{"compound": "BaLaNSe", "space_group": "Pca21", "method": "MACE-MPA-0 (machine-learned potential)", "Hill shear modulus [GPa]": 21.30, "aggregate Young's modulus Y (VRH) [GPa]": 54.72, "Poisson's ratio (Voigt–Reuss–Hill average)": 0.284, "polycrystalline longitudinal sound velocity [km s⁻¹]": 3.748, "transverse sound velocity vt of the polycrystalline aggregate [km s⁻¹]": 2.058, "Debye temperature (elastic) [K]": 218.7}
{"compound": "K2MgGeS4", "space_group": "I-42m", "method": "BLYP+D3", "Hill shear modulus [GPa]": 13.64, "aggregate Young's modulus Y (VRH) [GPa]": 34.65, "C11 [GPa]": 45.33, "C12 [GPa]": 12.71, "C13 [GPa]": 8.34}
{"compound": "orthorhombic CaGa2Se2Te2", "space_group": "Cccm, No. 66", "method": "PET-OMAD-S (machine-learned potential)", "Hill shear modulus [GPa]": 17.17, "aggregate Young's modulus Y (VRH) [GPa]": 43.60, "Poisson's ratio (Voigt–Reuss–Hill average)": 0.270, "polycrystalline longitudinal sound velocity [km s⁻¹]": 3.259, "transverse sound velocity vt of the polycrystalline aggregate [km s⁻¹]": 1.830, "Debye temperature (elastic) [K]": 201.1}
{"compound": "rhombohedral CuGeBiSe", "space_group": "R3m, No. 160", "method": "MACE-MPA-0 (machine-learned potential)", "Hill shear modulus [GPa]": 14.76, "aggregate Young's modulus Y (VRH) [GPa]": 40.07, "C11 [GPa]": 74.05, "C12 [GPa]": 36.93, "C13 [GPa]": 30.19, "C33 [GPa]": 78.36}
{"compound": "trigonal YSc4GaN6", "space_group": "P3m1, No. 156", "system": "constrained to the YSc4InN6 lattice", "method": "MACE-MPA-0 (machine-learned potential)", "Hill shear modulus [GPa]": 93.71, "aggregate Young's modulus Y (VRH) [GPa]": 232.8, "C11 [GPa]": 316.8, "C12 [GPa]": 86.88, "C13 [GPa]": 52.61, "C33 [GPa]": 334.6}
{"compound": "rhombohedral Hg3ZnSTe3", "space_group": "R3m, No. 160", "method": "PET-OMat-S (machine-learned potential)", "Hill shear modulus [GPa]": 14.78, "aggregate Young's modulus Y (VRH) [GPa]": 39.23, "C11 [GPa]": 61.25, "C12 [GPa]": 26.47, "C13 [GPa]": 23.52, "C33 [GPa]": 71.09}
{"compound": "Mn2Ru4SiGe", "space_group": "P4/mmm", "method": "SevenNet-0 (machine-learned potential)", "Hill shear modulus [GPa]": 46.31, "aggregate Young's modulus Y (VRH) [GPa]": 130.8, "C11 [GPa]": 311.5, "C12 [GPa]": 200.6, "C13 [GPa]": 222.0, "C33 [GPa]": 312.9}
{"compound": "NiFe8Pt3", "space_group": "P2/m", "method": "PET-OMat-S (machine-learned potential)", "Hill shear modulus [GPa]": 60.70, "aggregate Young's modulus Y (VRH) [GPa]": 158.7, "Poisson's ratio (Voigt–Reuss–Hill average)": 0.307, "polycrystalline longitudinal sound velocity [km s⁻¹]": 4.316, "transverse sound velocity vt of the polycrystalline aggregate [km s⁻¹]": 2.276, "Debye temperature (elastic) [K]": 323.2}
{"compound": "rhombohedral CdHg2ZnTe4", "space_group": "R3m, No. 160", "method": "vdW-DF2", "Hill shear modulus [GPa]": 10.56, "aggregate Young's modulus Y (VRH) [GPa]": 28.18, "C11 [GPa]": 44.19, "C12 [GPa]": 21.15, "C13 [GPa]": 18.44, "C33 [GPa]": 50.83}
{"compound": "rhombohedral AgCu2Sb4", "space_group": "R-3m, No. 166", "method": "DFT-PBEsol", "Hill shear modulus [GPa]": 11.41, "aggregate Young's modulus Y (VRH) [GPa]": 32.64, "C11 [GPa]": 97.77, "C12 [GPa]": 69.37, "C13 [GPa]": 72.95, "C33 [GPa]": 84.04}
{"compound": "tetragonal BaTaNO2", "space_group": "P4/mmm, No. 123", "method": "SevenNet-l3i5 (machine-learned potential)", "Hill shear modulus [GPa]": 113.7, "aggregate Young's modulus Y (VRH) [GPa]": 281.1, "C11 [GPa]": 330.9, "C12 [GPa]": 100.8, "C13 [GPa]": 89.77, "C33 [GPa]": 379.2}
{"compound": "MgZn3C4N8", "space_group": "R-3m", "method": "BEEF-vdW", "Hill shear modulus [GPa]": 33.13, "aggregate Young's modulus Y (VRH) [GPa]": 89.55, "C11 [GPa]": 130.9, "C12 [GPa]": 57.31, "C13 [GPa]": 63.13}